Simulation summary

the gas-phase dissociative ionization e⁻ + As(SH) → As + SH⁺ + 2 e⁻ by B2GP-PLYP-D3(BJ)//ωB97X-D3(BJ) (remark: not checked against measurements) => reaction threshold energy from thermochemistry at 0 K 12.73 eV
one Mg dopant at a first-layer Pd lattice site of the Pd(100) slab by rev-vdW-DF2 => h_Mg above the clean-surface top atomic plane 0.10 Å, off-center displacement of Mg 0.10 Å, Mg–Pd nearest-neighbour distance 2.77 Å, Bader net atomic charge Q(Mg) 1.44 e, largest atomic displacement in the host lattice 0.05 Å
non-crystalline In–Ga–Zn oxide with [In]:[Ga]:[Zn] = 2:1:2, defect-free by LAK ΔSCF on r²SCAN geometries (remark: such values missed their lab check; a learned potential made the glass) => change in the mean binding-energy difference O 1s less In 3d (relative to crystalline In2O3, highest of 4 quenched samples) 0.13 eV, 1σ spread of the change in the mean binding energy difference (O 1s − In 3d) across 4 quenched samples 0.06 eV, change in the mean binding-energy difference O 1s less Zn 2p (relative to crystalline ZnO, mean over 4 quenched samples) -0.42 eV, change in the mean binding-energy difference O 1s less Zn 2p (relative to crystalline ZnO, lowest of 4 quenched samples) -0.48 eV, change in the mean binding-energy difference O 1s less Zn 2p (relative to crystalline ZnO, highest of 4 quenched samples) -0.33 eV, 1σ spread of the change in the mean binding energy difference (O 1s − Zn 2p) across 4 quenched samples 0.06 eV
the Si vacancy on Si-terminated C40 NbSi2(10-10), top atoms shifted to the lowest form found in the cut's own cell by RPBE (remark: the same calculation in r2SCAN missed its lab check on pure metals' adatoms) => migration energy along [010] 0.92 eV, E_f + E_m, diffusion ∥ [010], stoichiometric, 300 °C 1.23 eV, migration barrier perpendicular to [010] 2.19 eV, sum of formation and migration energies for diffusion across [010], stoichiometric composition at 300 °C 2.50 eV
bare (110) face of tungsten, tetrakis(dimethylamido)hafnium adsorbed on a full inhibitor layer of iodoethane (bound by EtI → C2H4* + I* + ½ H2; 2.7 per nm²), less one molecule per cell,, 1.48 nm² cell, gas at 10 Pa by transition-state theory on optB88-vdW//r²SCAN+rVV10 (remark: not checked against measurements; the reference layer relaxed to a lower form; with estimated vibrations) => log10 of the equilibrium site occupancy (fraction of sites) by the intact molecule at 250 °C, neglecting reactions -5.4
exchange reaction SiCl(CH3)3(g) + BH3(g) → SiHCl(CH3)2(g) + BH2CH3(g) by ωB97X-D3(BJ) => entropy change from separated reactants to the transition state on the singlet potential energy surface at 298 K and 1 bar -152.3 J/(mol K), ΔE_ZPE (singlet TS minus separated reactants) 19.8 kJ/mol
amorphous InGaZnO4 (cooled at 270 K/ps), O atom (neighbours Ga at 1.96 Å (which has 5 O), Zn at 2.09 Å (6 O), In at 2.19 Å (6 O), In at 2.23 Å (6 O)), defect-free, quenched sample 7 by r2SCAN (remark: not checked against measurements; a learned potential made the glass) => O 1s XPS binding energy shift (initial-state approximation) referenced to the mean of all O sites in the defect-free film -0.35 eV
cubic Mo (Im-3m), Rh dissolved by r2SCAN (remark: this method missed its lab check on differences between solutes) => equilibrium vacancy-mechanism diffusion activation energy Q, measured from its lowest-energy site 3.88 eV